First-principles data

formula & symmetry & system & method & remark & result & measured \\
\hline
Ta4CoNi & Cmme & - & SOGGA11 & - & calculated bandgap 0.00 eV & - \\
Ti2Nb & I4/mmm & - & r2SCAN & - & calculated bandgap 0.00 eV & Ti2Nb (phase not stated): band gap = 0 eV (a metal, no gap) \\
Sr6PdNi & P-31c & neutral V_{Sr} center, cell size N_atoms = 32 & optB88-vdW & doubtful & total spin magnetic moment of the cell 0.002 μ_B & - \\
Ca2HfBiO6 & C2/m & - & r2SCAN & - & atomic volume 13.8 Å^3/atom & - \\
InSiTe3 & - & ultrathin sheet & HSEsol & - & EA 4.27 eV & - \\
Sr3Ti2SnO9 & P-3m1 & Fe_{Ti} center, site fraction 1/4 & r2SCAN & - & total spin magnetic moment of the cell 4 μ_B; largest atomic spin magnetic moment 3.387 μ_B & - \\
(110) Mg3HfAu4 surface & P4/mmm & 11.4 Å thin film & HISS & - & workfunction 4.15 eV & - \\
Co3PtNi2 & I4_1/amd & - & LDA+SOC & - & N(E) within ~0.4 eV of E_F 1.299 states/eV per atom; largest atomic spin magnetic moment 1.640 μ_B; largest orbital moment magnitude on any atom 0.073 μ_B & - \\